a-HfO₂ slab with 6.7 surface OH per nm², HfCl4 adsorbed on a full inhibitor layer of iodoethane (bound by EtI → C2H5* + I*; 1.7 per nm²), less one molecule per cell,, 1.19 nm² cell by r2SCAN+rVV10 (remark: one patch of a glass that a learned potential made) -> shortest distance from the molecule's Cl to the surface's Hf 2.71 Å, shortest distance from the molecule's Hf to the surface's O 1.97 Å, height of the precursor Hf atom above the topmost heavy atom of the undisturbed layer -2.0 Å, Bader net charge of the adsorbate -0.19 e